First-principles data

harmonic transition-state theory on r2SCAN+rVV10//rev-vdW-DF2 run on C2H5(a) → CH3CH(a) + H(a) on the Ir(100) facet (remark: the same calculation in rev-vdW-DF2 missed its lab check on barriers) finished: log10 of the forward rate constant in s⁻¹ at 200 °C = 13.0, log10 of the forward rate constant in s⁻¹ at 300 °C = 12.9, log10 of the forward rate constant in s⁻¹ at 400 °C = 12.9, log10 of the reverse rate constant in s⁻¹ at 300 °C, per site at unit coverages = 7.1
DD-PBE0 on HSE06 geometries run on sapphire (Al2O3), Pt_{i} defect, charge +1, spin 1/2, about C1 symmetry, nucleus: Al with 4 O at 1.75 to 1.95 Å and 1 Pt at 2.19 Å, 2.19 Å from the atom with the most spin finished: ²⁷Al CQ = -12.9 MHz, atomic spin population (Voronoi partitioning) = -0.018 electrons
binary-encounter-Bethe (BEB) theory on G0W0 levels//ωB97X-D3(BJ) run on gaseous IrI3, name: iridium triiodide (remark: not checked against measurements; a ground state's spin is unsure) finished: peak electron-impact TICS = 23.6 Å², incident electron energy at maximum ionization cross section = 56 eV
HSE06 on r2SCAN geometries run on amorphous oxide with a metal composition of In:Ga:Zn = 1:4:1, In atom (neighbours O at 2.10, 2.10, 2.12, 2.12 and 2.13 Å; nearest metal Ga at 3.23 Å; 4.43 Å from the defect) at an O vacancy holding one H (charge 0; as H on metal; the missing O was bonded to 3 Ga and 1 Zn; nearest metals Ga at 1.7 Å, Ga at 1.9 Å, Ga at 2.5 Å, Zn at 2.7 Å and Ga at 3.6 Å) (remark: not checked against measurements; a learned potential made the glass; it may ionize in a larger cell; this method's Ga and In couplings were 30 to 70% too small in two measured radicals; the isotropic part lacks core polarization; this form is never the stable one in HSE06) finished: ¹¹⁵In isotropic hyperfine coupling constant = 54.0 MHz, ¹¹⁵In HFCC (smallest-magnitude principal component) = 53.3 MHz, second-strongest principal hyperfine coupling to the indium-115 nucleus = 53.4 MHz, ¹¹⁵In A-tensor principal value (largest by absolute value) = 55.1 MHz
r2SCAN+rVV10 run on 4H-SiC(0001) with one Si–OH bond at every outermost Si atom, band of the O-H stretch of hydrogen-bonded OH bonded to Si (9 modes per cell) at the reacting site before the step O-H* + MoO2Cl2 → O-MoO2Cl* + HCl, 1.0 nm² cell (remark: not checked against measurements; an idealized termination) finished: infrared band strength per cell for out-of-plane polarisation = 100 km/mol
ωB97M-V/SMD//B3LYP-D4 run on breaking of the Si–O bond of SiF2–O by HF accompanied by H3O⁺ in aqueous solution, in the SiF2O(SiH2O) ring representing strained SiO2, 3 further explicit waters, etchant at 1 mol/L, its parts already together, associative path (remark: this method missed its lab check) finished: relative Gibbs energy of the pre-reactive complex (25 °C, separated reactants as zero) = 33.2 kJ/mol, relative Gibbs energy of the intermediate adduct (25 °C, separated reactants taken as zero) = -36.7 kJ/mol, Gibbs free energy of the product complex relative to the separated reactants at 25 °C = -101.3 kJ/mol
HSE06 ΔSCF on r2SCAN+rVV10 geometries run on β-Si3N4(0001) surface with 6.0 NH2 and 6.0 NH groups per nm², C atom (in a molecule with no bond to the surface; bonded to 2 H, C and Si) of intact adsorbed (3-aminopropyl)triethoxysilane, coverage 0.67 per nm² (remark: not checked against measurements) finished: core-level C 1s binding-energy shift (relative to C bonded to 2 H, C and Si in gaseous APTES) = -0.67 eV
RPBE//rev-vdW-DF2 run on the reaction MoO2(acac)2* → MoO2(acac)* + acac* on Mo(110) precovered with 14.3 Zn per nm², 1.75 nm² cell, acac: acetylacetonate (remark: DFT didn't follow the whole path) finished: ETS relative to the gas-phase reactant = 1.36 eV
DD-r2SCAN + one-dimensional multiphonon theory with HSE06 coupling run on diamond cubic Si (space group Fd-3m), Tc on Si's site, net spin 1 μB at charge 0 and 0 μB at charge -1 (remark: from an extrapolated curve; other routes probably dominate; such values missed their lab check badly, and real capture can be far faster) finished: direct NMP hole capture cross section, 300 K, charge state -1 = 8e-24 cm²
HSE06-D3(BJ)//r2SCAN+rVV10 run on hydroxylated bixbyite Y2O3(111), with 3.1 bridging OH per nm², etch step *Y + *OH + HF(g) + H2O(g) → *Y-F + H2O(g) + H2O(g) (HF turning OH into H2O, with H2O as the proton's relay), 1.94 nm² cell (remark: not checked against measurements) finished: total adsorption energy of both molecules before reaction, negative if bound = -1.53 eV, ΔE_rxn (separated reactants → separated products) = -0.60 eV, E(adsorbed products) − E(separated reactants) = -2.46 eV, desorption energy of the two gaseous products together = 1.86 eV
ωB97M-V//r2SCAN+rVV10 run on HBr/InP(100)-(2×2), P dimers with one H apiece, coverage 0.72 per nm², reacted: split into Br (on In) and H (on P), 1 Br-H bond opened (remark: not checked against measurements; other products may be lower) finished: reaction energy for chemisorption from the gas, with reaction at the surface (negative = exothermic) = -1.25 eV
HISS run on H interstitial near the o-HfO2(100)/a-Al2O3 interface, 6.3 Å into the orthorhombic HfO2 from interface 2, bonded to 1 O at charge +1, bonded to 2 Hf at charge -1 (remark: one site in one model; a metastable level in HSE06; the H stays a proton, with its electrons on the stack's own atoms; its depth differs with its charge; the same calculation in HSE06 missed its lab check) finished: CTL (+1/0) relative to the o-HfO2 VBM = 6.49 eV
rev-vdW-DF2 run on Ni(CO) adsorbed on Ni-terminated δ-Ni2Si(100) (axes b < a < c) precovered with 15.3 Si per nm², 1.05 nm² cell (remark: this method missed its lab check on clean surfaces) finished: formation energy ΔEf with respect to solid nickel and gaseous CH4, H2O and H2 = 0.95 eV, shift in adsorption energy vs. the clean surface (positive if weaker) = 0.02 eV
r2SCAN+rVV10 run on Al(111) (clean), band of the symmetric N-C stretch of CH3 bonded to N (mixed with the rock of CH3 bonded to N; one mode per cell) at the reacting site after the step SiMe3(NMe2) → SiMe3* + NMe2*, 1.1 nm² cell (remark: such values missed their lab check in r2SCAN+rVV10; the product may have lower forms) finished: harmonic frequency = 972 1/cm, harmonic frequency with H replaced by D = 833 1/cm
RPBE//rev-vdW-DF2 run on surface reaction of adsorbed Si2H6 with adsorbed F, giving adsorbed SiH3SiH2 and HF, on Si-terminated tetragonal MoSi2(112) carrying 14.5 pre-adsorbed F per nm², 1.24 nm² cell (remark: not checked against measurements; the surface itself rearranges; the layer rearranges into a lower form than its reference; an adsorbed state may be short-lived; the layer rearranges into a higher form than its reference, and a lower one may exist; the layer has a lower arrangement that the search missed; may include a further rebuilding of the surface) finished: reaction energy at infinite separation of the adsorbed species = 1.37 eV
DFT (LDA) run on parallel heterobilayer of MgCl2 on PtS2 with AbC BcA stacking, sites lettered from the bottom, anions in capitals, strained to a common lattice (remark: not checked against measurements) finished: relative stacking energy (AbC AbC taken as zero) = 0.42 meV per unit cell, perpendicular distance between facing atomic planes of neighbouring layers = 2.980 Å, electrostatic potential offset between vacuum plateaus (top minus bottom) = 158.8 mV, wavenumber of the rigid-layer shear mode = 18.9 1/cm, interlayer breathing mode of rigid layers = 37.4 1/cm
r2SCAN+rVV10 run on SiO2(101) (α-cristobalite, 4.9 single silanols/nm²), reaction O-H* + ScCp3 → O-Sc(C5H5)2* + CpH (first ligand exchange), 1.63 nm² cell (remark: not checked against measurements; a ligand has slipped in that state) finished: E_ads before reaction (negative = bound) = -1.24 eV
transition-state theory on r2SCAN+rVV10 run on amorphous MgSiO3, one H2O molecule, at one cell's bottleneck, centred 1.51 Å from the nearest atom of the undisturbed glass, closest contact H to O 1.69 Å (remark: not checked against measurements; a learned potential made the glass; for the intact gas, which may also react with the glass; the gas reacts beyond the saddle; one of the path's saddles is unconfirmed, so the barrier may be too low; a lower path may be missing; the top is approximate, as no saddle converged; uncertain by an order of magnitude or more; a real film may be far more permeable) finished: log10 P at 200 °C for that cell (dilute-gas permeability P in mol/(m·s·Pa)) = -33.2, log10 P at 400 °C for that cell (dilute-gas permeability P in mol/(m·s·Pa)) = -28.1, log10 P at 900 °C for that cell (dilute-gas permeability P in mol/(m·s·Pa)) = -22.8
HSE06 on r2SCAN geometries run on amorphous form of Ga2O3, Ga atom (bonded to 5 O; 3.01 Å from the defect) at interstitial H (charge -1; as H on metal; nearest metals Ga at 1.6 Å, Ga at 1.8 Å, Ga at 2.8 Å, Ga at 2.8 Å and Ga at 3.0 Å) (remark: such values missed their lab check; a learned potential made the glass; usually not the lowest form at this charge; includes a lasting rearrangement of the glass) finished: ⁷¹Ga C_Q = -12.9 MHz
RPBE on r2SCAN geometries run on ZrC (space group Fm-3m, cubic), Pd_{Zr} defect (remark: not checked against measurements) finished: defect formation energy of dissolved Pd, chemical potentials fixed by bulk Pd and bulk Zr = 5.23 eV
LAK on r2SCAN geometries run on amorphous oxide of In and Ga in the atomic ratio 2:1, Ga atom (bonded to 5 O at 1.83 to 2.23 Å), defect-free, quenched sample 8 (remark: such values missed their lab check; a learned potential made the glass) finished: ⁷¹Ga C_Q = 21.6 MHz
RPBE-D3//r2SCAN+rVV10 run on RuO4 adsorbed on bare In0.5Ga0.5As(110), coverage 0.69 per nm², intact (remark: the same calculation in r2SCAN+rVV10 missed its lab check; the alloy is an ordered stand-in; a bond of the surface opens) finished: adsorption energy (negative if bound) = -1.76 eV
HSE06 on r2SCAN geometries run on GaP:Zn (F-43m, N_Zn = 7.7×10²⁰ cm⁻³, 3.12% of Ga sites), periodic array of neutral dopants, at the undoped r2SCAN lattice, no spin-orbit coupling (remark: not checked against measurements) finished: doping-induced valence band edge shift (aligned at the host cores) = 0.112 eV, spectral weight PKm(k) of the valence band edge state = 98 %, atom-projected weight of Zn at the valence band edge EV = 1.9 %, CBM shift upon doping, with host-core alignment = 0.063 eV, spectral weight retained by the conduction band edge = 99 %, Zn character at the bottom of the conduction band = 0.8 %
G₀W₀@r2SCAN + r2SCAN relaxation energies run on α-TeO2, Se_{O} defect (remark: the host's gap may be too narrow; the carriers probably lie mostly on the host's atoms; not converged with the cell's size; not checked against measurements) finished: trap level Et − Ev (0/2-) = 3.52 eV